Crystal & Space group & System & Method & Remark & Result \\
\hline
Si–Si bond rupture in aqueous medium with HF as the etching species (silicon represented by the cluster SiH(SiH$_3$)$_2$–SiH$_3$) & - & 1 M etchant, +2 explicit H2O, direct reaction, no adduct formed & PBE0-D3(BJ)/SMD//B3LYP-D4 & this method missed its lab check & Gibbs energy of activation at 25 °C taken as the largest increase from the reactants or any preceding minimum 137.8 kJ/mol; log10 of the Eyring rate constant per bond (s⁻¹) at 25 °C and 1 M etchant -11.3 \\
α-Al2O3 & R-3c & Hf on Al's site next to interstitial H, net spin 0 μB at charge 0 and 1 μB at charge -1 & HISS & this method missed its lab check & E(-/0) - E$_{VBM}$ 8.21 eV; E$_{CBM}$ - E(-/0) 1.23 eV \\
an extra W atom in hydrogenated amorphous silicon carbide (SiC:H) with 42% H & - & charge +3, mean over cells' lowest sites & DFT (r2SCAN) & the glass is a bond-switching model; charge or spin leaves the guest in some cells & total magnetic moment 1 μB \\
initially bare cubic TaN(100), then modified (added Cl: 5.2 per nm²) & - & recoil ejection of Cl from the surface, kick along the outward normal to the Cl atom, which has 1 Cl-Ta bond to the surface and is outermost, 0.77 nm² cell at 0 K & DFT (r2SCAN) & - & bond length d_Cl–Ta to the substrate before the impulse 2.36 Å; net atomic charge from Bader analysis of the Cl atom about to be kicked -0.60 e; average Bader charge on the bonded Ta neighbours prior to recoil 2.15 e \\
hydroxylated β-Ga$_2$O$_3$(010) (5.8 terminal OH/nm², 5.8 bridging OH/nm²) & - & surface O atom (bonded to 2 Ga, and to Ti of the adsorbate; 1.8 Å below the adsorbate-free surface's top heavy atom) beside the adsorbed product of the step O-H* + Ti(OiPr)4 → O-Ti(OiPr)3* + iPrOH, θ = 0.73 nm⁻² & PBEsol ΔSCF on r2SCAN+rVV10 geometries & its lab check passed, but had no case like this; the product may have lower forms & E$_B$(O 1s) (adsorbate-free surface E$_{vac}$ = 0, calibrated to one experimental line) 535.68 eV; O 1s binding energy shift relative to the substrate peak -0.10 eV \\
amorphous In-Ga-Zn oxide (In:Ga:Zn = 1:2:1) & - & O atom (bonded to 1 In, 2 Ga and 1 Zn at 1.88 to 2.46 Å), defect-free, quenched sample 5 & r2SCAN with semicore states & such values missed their lab check; a learned potential made the glass & ¹⁷O QCC (C_Q) -2.17 MHz \\
Ge(111), with one H on each top Ge atom & - & etch step (*Ge)SiCl3 + Cl(g) → *Ge• + SiCl4(g) (Cl• breaking the last Si-Ge back bond, from the Si side), 1.25 nm² cell & RPBE//r2SCAN+rVV10 & not checked against measurements; without the halogen atom's spin-orbit coupling & overall reaction energy at the most favorable site found, separated reactants to separated products -2.29 eV \\
clean RuAl(110) slab & - & C atom (bonded to H, C and 2 Co, and to Al of the surface) of intact adsorbed dicobalt hexacarbonyl tert-butylacetylene, θ = 1.00 nm⁻² & r2SCAN ΔSCF on r2SCAN+rVV10 geometries & its lab check passed, but had no case like this; partly dissociated, with a bond stretched by over 18%; at best metastable, as a reacted form is lower & C 1s binding energy (referenced to the Fermi level, calibrated to one measured line) 283.90 eV \\
isolated ZnO(0001) slab of 7 cation planes built from the P6_3mc wurtzite phase & - & 2×2 cell, with 2 × (OH⁻ added on the positive face and H⁺ added on the negative face), doped with 1 In for Zn and 1 N for O per 36 Å² cell, dopants in the outermost cation layer at the polarization's negative face & r2SCAN+rVV10 & not checked against measurements & nearest In–N separation 2.05 Å; mean change of the bond vectors well away from the dopants 0.00 Å \\
thermal ALD of MoSi$_2$ on Mo/Si-terminated tetragonal MoSi$_2$(110) from MoCl$_4$, then Si$_3$H$_8$ & - & doses: 10 Pa for 2 s then 100 Pa for 10 s, with 5 s purges & a mean-field microkinetic model on optB88-vdW//rev-vdW-DF2 (worse than guessing on published processes) & this model missed its lab check; self-limited growth; the amount may depend on the film's assumed reach & net Mo deposition per ALD cycle at 300 °C 20 atoms/nm²; net Si deposition per ALD cycle at 300 °C 41 atoms/nm²; net Mo deposition per ALD cycle at 400 °C 26 atoms/nm²; net Si deposition per ALD cycle at 400 °C 51 atoms/nm² \\
Ag(111) (clean surface) & - & ordered monolayer of the sulfonic acid C10H5F17O3S (R-SO3H → RSO3* + ½ H2, R = 1H,1H,2H,2H-perfluorodecyl), molecules packed at 3.47 per nm², 1 to a cell & optB88-vdW on rev-vdW-DF2 geometries & not checked against measurements; noisy by about 0.05 eV & substrate workfunction (WF) before SAM deposition 4.82 eV \\
BaTiO$_3$ (perovskite, 8 f.u. cell, 1 Na in place of Ba, 1 Ta in place of Ti) & - & single SQS, zero stress, Cm, pseudocubic a ≤ b ≤ c, monodomain, 0 K, clamped & r2SCAN+rVV10 with PBEsol's Born charges and ε∞ & this method missed its lab check; the cell is polar, so this may be a frozen ferroelectric's response; its force constants are noisier than usual & average static dielectric constant 54.4; static κ along the a axis 54.6; static permittivity ε$_b$ 54.6; static dielectric tensor component ε$_{cc}$ 54.1 \\
V2AlC & P63/mmc & K on V's site & optB86b-vdW on r2SCAN geometries & not checked against measurements & dissolution energy of K with elemental bulk K and V as reference states 7.20 eV \\
the reaction CCHCHCHCHC* → CCHCHCHCC* + H* on Pt(111) & - & - & harmonic transition-state theory on optB88-vdW//rev-vdW-DF2 & the same calculation in rev-vdW-DF2 missed its lab check on barriers & log10 of the rate constant of the forward reaction in s⁻¹ at 200 °C 0.4; log10 of the rate constant of the forward reaction in s⁻¹ at 300 °C 2.6; log10 of the rate constant of the forward reaction in s⁻¹ at 400 °C 4.2; log₁₀(k_−1/s⁻¹), reverse step, per site with θ = 1 for each reacting adsorbate, T = 300 °C 5.6 \\
the aqueous cleavage of the Si-O bond of Si(NH2)3-OSiH3 (a cluster model of silicon oxynitride) by H2PO4⁻ & - & 3 further explicit waters, etchant at 1 mol/L, associative path & r2SCAN-D4/SMD//B3LYP-D4 & this method missed its lab check; the change with temperature is unreliable; probably overstates the barrier, as another protonated group would leave first & log10 of the Eyring rate constant per bond (s⁻¹) at 80 °C and 1 M etchant -1.3; log10 of the Eyring rate constant per bond (s⁻¹) at 160 °C and 1 M etchant 1.5 \\
hydroxylated anatase TiO2(001), with 4.7 terminal OH per nm² & - & surface Ti atom (bonded to 6 O; 1.4 Å below the adsorbate-free surface's top heavy atom; one of 2 alike) beside intact adsorbed HfF4, coverage 0.78 per nm² & HSE06 ΔSCF on r2SCAN+rVV10 geometries & its lab check passed, but had no case like this; the real surface's full reconstruction is left out; less sure for a transition metal in a compound & Ti 2p3/2 binding energy shift relative to the substrate peak -0.14 eV \\